DFT results

When PdPtGa (Pnma, #62) is calculated with r²SCAN, the average volume per atom is 14.7 Å^3/atom.

We ran r²SCAN on LiGdSi (P-62m, #189) and found that its average volume per atom is 20.7 Å^3/atom.

When Ca3Fe2Re2O12 (P1, #1) is calculated with r2SCAN+U, the average volume per atom is 11.9 Å^3/atom.

When Ca2PtZn2 (C2/m, #12) is calculated with r²SCAN, the average volume per atom is 22.5 Å^3/atom.

We ran r²SCAN on Pd6In5Sn (Cmmm) and found that its average volume per atom is 17.6 Å^3/atom.

We ran r2SCAN+U on TlCaUCl6 (P-31c, #163) and found that its average volume per atom is 33.8 Å^3/atom.

When TmRh3C (Pm-3m) is calculated with r²SCAN, the average volume per atom is 14.0 Å^3/atom.

When Y2RuPd (P4/mmm) is calculated with r²SCAN, the average volume per atom is 20.4 Å^3/atom.